First-principles data

Compound & Symmetry & System & Functional & Remark & Result \\
\hline
alpha-quartz SiO$_2$ & - & Hf–H complex ($\mathrm{Hf_{Si}}$–$\mathrm{H_{i}}$), N↑ − N↓ equivalent to 0 μB at q = +1 and 1 μB at q = 0 & HSE06 & one charge is never the lowest (negative U); such barriers missed their lab check, and real ones can be far lower & Marcus barrier for electron capture in charge state +1 0.01 eV; classical hole trapping barrier from configuration-coordinate potential energy curves, defect charge 0 before capture 2.15 eV; ΔE$_b$ for h⁺ capture (Marcus), initial charge state 0 2.15 eV \\
corundum (Al$_2$O$_3$) & - & Ru in an interstitial position, spin-polarized, total moment 1 μB at charge state +3 and 0 μB at charge state +2, not the lowest-energy structure but a metastable one at charge state +3 & HISS & such barriers missed their lab check, and real ones can be far lower & ΔE$_b$ for h⁺ capture (Marcus), initial charge state +2 0.28 eV \\
GaN & - & Sc–vacancy complex ($\mathrm{Sc_{Ga}}$–$\mathrm{V_{Ga}}$), N↑ − N↓ equivalent to 2 μB at q = +1 and 3 μB at q = 0 & HISS & may be a broken-symmetry spin state; the spin is unsure; the pair isn't bound at some charges; other motions may carry the capture; such barriers missed their lab check, and real ones can be far lower & Marcus barrier for electron capture in charge state +1 2.12 eV \\
InGaZnO4 & P2/m & vacancy of O next to a vacancy of Zn, with its cations ordered, on the O site with 2 Ga + 2 Zn neighbours at a mean 1.99 Å, net spin 0 μB at charge +2 and 1 μB at charge +1, in a metastable form at charge +2 & DD-r²SCAN & may be a broken-symmetry spin state; one charge is never the lowest (negative U); such barriers missed their lab check, and real ones can be far lower & Marcus barrier for electron capture in charge state +2 0.70 eV; ΔE$_b$ for h⁺ capture (Marcus), initial charge state +1 0.01 eV \\
beta-Si$_3$N$_4$ & P6$_3$/m, no. 176 & C–H complex ($\mathrm{C_{Si}}$–$\mathrm{H_{i}}$), spin-polarized, total moment 1 μB at charge state 0 and 0 μB at charge state -1, not the lowest-energy structure but a metastable one at charge state 0 & DD-r²SCAN & it has rearranged away from the named sites; one charge is never the lowest (negative U); such barriers missed their lab check, and real ones can be far lower & ΔE$_b$ for h⁺ capture (Marcus), initial charge state -1 0.51 eV \\
monoclinic HfO$_2$ & P2$_1$/c, no. 14 & W substitutional on Hf, spin-polarized, total moment 2 μB at charge state -2 and 1 μB at charge state -3, not the lowest-energy structure but a metastable one at charge state -3 & HSE06 & one charge is never the lowest (negative U); the same atoms are lower as another defect; one charge would lose its carrier to a band; from an extrapolated curve; such barriers missed their lab check, and real ones can be far lower & Marcus barrier for electron capture in charge state -2 0.25 eV \\
sinoite (Si$_2$N$_2$O) & - & Zn substitutional on Si, spin-polarized, total moment 2 μB at charge state 0 and 1 μB at charge state -1, not the lowest-energy structure but a metastable one at charge state -1 & DD-r²SCAN & such barriers missed their lab check, and real ones can be far lower & ΔE$_b$ for h⁺ capture (Marcus), initial charge state -1 0.30 eV \\
Si & - & Y at a substitutional site, N↑ − N↓ equivalent to 0 μB at q = +1 and 1 μB at q = 0 & HSE06 & other motions may carry the capture; such barriers missed their lab check, and real ones can be far lower & Marcus barrier for electron capture in charge state +1 0.51 eV \\
GaAs & - & As-on-Ga antisite, N↑ − N↓ equivalent to 0 μB at q = +2 and 1 μB at q = +1 & r2SCAN & such barriers missed their lab check, and real ones can be far lower & Marcus barrier for electron capture in charge state +2 0.63 eV; classical hole trapping barrier from configuration-coordinate potential energy curves, defect charge +1 before capture 0.01 eV; ΔE$_b$ for h⁺ capture (Marcus), initial charge state +1 0.01 eV \\
4H-SiC & P63mc & Be on C's site, on the quasi-cubic site of C, net spin 0 μB at charge +2 and 1 μB at charge +1, in a metastable form at charge +1 & HSE06 & it has rearranged away from the named sites; one charge is never the lowest (negative U); such barriers missed their lab check, and real ones can be far lower & Marcus barrier for electron capture in charge state +2 0.70 eV; classical hole trapping barrier from configuration-coordinate potential energy curves, defect charge +1 before capture 0.49 eV; ΔE$_b$ for h⁺ capture (Marcus), initial charge state +1 0.46 eV \\
zinc-blende SiGe & F-43m & interstitial W, an ordered alloy, net spin 1 μB at charge +1 and 0 μB at charge 0 & DD-r²SCAN & such barriers missed their lab check, and real ones can be far lower & ΔE$_b$ for h⁺ capture (Marcus), initial charge state 0 0.09 eV \\
ordered Hf$_{0.5}$Zr$_{0.5}$O$_2$ & Pc, no. 7 & missing Zr atom, spin-polarized, total moment 0 μB at charge state -2 and 1 μB at charge state -3, not the lowest-energy structure but a metastable one at charge state -2 & DD-r²SCAN & a lower electronic state was found; one charge is never the lowest (negative U); the host also self-traps holes; from an extrapolated curve; such barriers missed their lab check, and real ones can be far lower & ΔE$_b$ for h⁺ capture (Marcus), initial charge state -3 0.19 eV \\
Ge & - & N–Si complex ($\mathrm{N_{Ge}}$–$\mathrm{Si_{Ge}}$), N↑ − N↓ equivalent to 1 μB at q = 0 and 0 μB at q = -1 & HSE06 & the carrier changes its orbital on the way; such barriers missed their lab check, and real ones can be far lower & Marcus barrier for electron capture in charge state 0 0.03 eV; ΔE$_b$ for h⁺ capture (Marcus), initial charge state -1 0.00 eV \\
AlN & - & missing N atom, N↑ − N↓ equivalent to 0 μB at q = -1 and 1 μB at q = -2 & DD-r²SCAN & the spin is unsure; a lower electronic state was found; the carrier changes its orbital on the way; a real capture probably passes through an excited state; such barriers missed their lab check, and real ones can be far lower & Marcus barrier for electron capture in charge state -1 0.01 eV \\